Au on Si's site near the interface of pseudomorphic Si0.75Ge0.25 on Si(001), 2.0 Å into the Si from interface 1, Si coordination 4 / hybrid DFT (HSE06) (remark: one site in one model; one charge is only metastable) / transition level above valence band of Si0.75Ge0.25 (+2/+1) -0.35 eV / transition level below conduction band of Si0.75Ge0.25 (+2/+1) 1.26 eV / transition level above valence band of Si (+2/+1) -0.09 eV / transition level below conduction band of Si (+2/+1) 1.22 eV / transition level above valence band of Si0.75Ge0.25 (-1/-2) 0.90 eV / transition level below conduction band of Si0.75Ge0.25 (-1/-2) 0.01 eV
C on Si's site with added H near the interface of SiO2 on Si0.75Ge0.25(001) strained to Si, Si<sub>0.75</sub>Ge<sub>0.25</sub> side of interface 1, d = 3.5 Å / hybrid DFT (HSE06) (remark: one site in one model; this method missed its lab check) / transition level above valence band of Si0.75Ge0.25 (0/-1) 0.63 eV
O vacancy decorated with 2 H atoms in the interfacial region of HfO<sub>2</sub>/SiO<sub>2</sub> on Si<sub>0.75</sub>Ge<sub>0.25</sub>(001) strained to Si, within the amorphous SiO<sub>2</sub> network, 1.3 Å beyond interface 1, where the upper (001) surface of Si<sub>0.75</sub>Ge<sub>0.25</sub> joins it / HISS (remark: one site in one model; one charge is only metastable; the passivant doesn't stay bonded at the defect; its depth differs with its charge; the same calculation in HSE06 missed its lab check) / transition level above valence band of Si0.75Ge0.25 (+2/+1) 1.41 eV / transition level above valence band of Si0.75Ge0.25 (+1/0) -3.63 eV